Computed values

| Crystal | Case | Functional | Remark | Result |
|---|---|---|---|---|
| bare Ni(111) | ordered monolayer of the phosphonic acid C7H9O3P (R-PO(OH)2 → RPO3H* + ½ H2, R = benzyl), 3.85 molecules per nm², 2 per cell | rev-vdW-DF2 | this kind of calculation missed its lab check; such changes were mostly too negative | work-function modification Δϕ due to the coating -1.81 eV |
| clean Ir(111) | ordered monolayer of the alkyne C20H38 (R-C≡CH → RCC* + ½ H2, R = octadecyl), packing density 4.49 molecules/nm², 2 per supercell | BEEF-vdW on rev-vdW-DF2 geometries | this kind of calculation missed its lab check; such changes were mostly too negative | work-function modification Δϕ due to the coating -2.07 eV |
| clean NiAl(110) surface | ordered monolayer of the phosphonic acid C12H27O3P (R-PO(OH)2 → RPO3* + H2, R = dodecyl), packing density 3.46 molecules/nm², 2 per supercell | rev-vdW-DF2 | this kind of calculation missed its lab check; such changes were mostly too negative; the molecules pull a cation off the surface, and may etch it | work-function modification Δϕ due to the coating -1.31 eV |
| hydroxylated α-Al2O3(1-102), with 4.1 terminal OH and 4.1 bridging OH per nm² | ordered monolayer of the aminosilane C14H16F17NSi (O-H* + R-SiMe2(NMe2) → O-SiMe2R* + HNMe2, R = 1H,1H,2H,2H-perfluorodecyl), 2.74 molecules per nm², 2 per cell | rev-vdW-DF2 | this kind of calculation missed its lab check; such changes were mostly too negative | WF shift vs. uncoated substrate (flat-band vacuum-level step) 0.99 eV |
| bare Cu(100) | ordered monolayer of the alcohol C4H10O (R-OH → RO* + ½ H2, R = butyl), 3.94 molecules per nm², 1 per cell | rev-vdW-DF2 | this kind of calculation missed its lab check; such changes were mostly too negative | work-function modification Δϕ due to the coating -1.33 eV |